Formula & Symmetry & Method & Screening parameter μ [Å⁻¹] \\
\hline
Ca2MgTe3 & P63/mcm & a fit to the RPA's screening (on r2SCAN's bands) & 1.18 \\
K3Bi7O9Se3 & P63 & a fit to the RPA's screening (on r2SCAN's bands) & 1.11 \\
Zn$_2$BeSi$_3$As$_6$ & C2 & a fit to the RPA's screening (on r2SCAN's bands) & 1.22 \\
Li$_3$BN$_2$ & P4$_2$/mnm & a fit to the RPA's screening (on r2SCAN's bands) & 1.30 \\
AcZrO2N & Pc & a fit to the RPA's screening (on r2SCAN's bands) & 1.43 \\
TiZn$_2$GeN$_4$ & I$\bar{4}$ & a fit to the RPA's screening (on r2SCAN's bands) & 1.42 \\
NaSr2YMg8N8 & C2/m & a fit to the RPA's screening (on r2SCAN's bands) & 1.29 \\
SnSiO$_4$ & I4$_1$md & a fit to the RPA's screening (on r2SCAN's bands) & 1.51 \\
Cd$_2$MgSe$_2$S & Cmc2$_1$ & a fit to the RPA's screening (on r2SCAN's bands) & 1.18 \\
K5TlBi4Se2S8 & R-3m & a fit to the RPA's screening (on r2SCAN's bands) & 1.18 \\
CdMg$_2$SeS$_2$ & Cmc2$_1$ & a fit to the RPA's screening (on r2SCAN's bands) & 1.20 \\
SrLuMgGa2Se6F & P312 & a fit to the RPA's screening (on r2SCAN's bands) & 1.20 \\